Calculated properties

When the etch step *Al + *NH2 + HF(g) + NH3(g) → *Al-F + NH3(g) + NH3(g) (HF turning NH2 into NH3, with NH3 as the proton's relay) on AlN(0001), with NH2 on three in four of the top Al atoms and NH3 on the rest (1.00 nm² cell) is calculated with r2SCAN+rVV10 (remark: one edge is a state of the slab's back; the polar slab has an unscreened field), the calculated electronic gap of the starting thin slab model, counting surface states is 2.84 eV and the calculated thin-slab E<sub>gap</sub> incl. surface states after reaction and desorption of any volatile product is 2.66 eV.